[r2SCAN] Fe2AlIrO6 (space group Pnnm, #58): formation enthalpy = -1.7 eV/atom
[r2SCAN+rVV10] Cr2MnAs2 (space group P42/nmc): net spin moment = 0.0 Bohr magnetons per atom
[r2SCAN+U] FeSeF7 (space group Cmc21): largest local moment = 4.08 μ_B, μ_0M_s = 0.00 T, energy by which FM order is favored over the best competing order = -86 meV per magnetic atom
[r2SCAN] Ge2IrO6 (space group C2/c, #15): computed minimum vertical gap between the valence and conduction bands = 0.48 eV